| crystal | system | theory | remark | result |
|---|---|---|---|---|
| a-HfO2/a-Al2O3 stack | O atom (bonded to 2 Hf at 1.93 to 1.95 Å with an angle of 149°; 5.7 Å from the defect's centre; 4.8 Å into the amorphous HfO2 from the interface) at an O vacancy (charge 0; 1.7 Å into the amorphous HfO2 from the interface) in a stack | HSE06 ΔSCF | atoms' shifts narrowly missed their lab check; one small model of the interface | O 1s chemical shift relative to the same atom in the absence of the defect 0.16 eV |
| vacuum-separated Hf0.5Zr0.5O2 (001) slab containing 6 cation layers and constructed from the monoclinic structure (space group P21/c) | Hf and Zr in alternate planes, with 2 NH3 taken up on each face per 27 Å² cell | r2SCAN+rVV10 | not checked against measurements; sensitive to the arrangement of H | average M–O_3c bond length at the higher-vacuum-level surface 2.11 Å; average Bader charge of 3-fold cation-coordinated oxygen at the higher-vacuum-level surface -1.31 e; average bond length of 2-fold cation-coordinated OH at the termination with the higher vacuum level 2.15 Å; average net Bader charge of OH with 2 cation neighbors at the higher-vacuum-level surface -0.72 e |
| interstitial H in amorphous In-Zn oxide (In:Zn = 1:1) | 162-atom sample no. 6 | r2SCAN + transition-state theory | a learned potential made the glass; not checked against measurements | ratio of proton to deuteron diffusivity at 100 °C 2.8; ratio of proton to deuteron diffusivity at 200 °C 2.4; ratio of proton to deuteron diffusivity at 300 °C 2.1; ratio of proton to deuteron diffusivity at 400 °C 1.9 |
| the reaction CO2* → CO* + O* on Co/Si-terminated CoSi2(110) | - | rev-vdW-DF2 | not checked against measurements | energy of reaction with all species adsorbed separately -1.58 eV |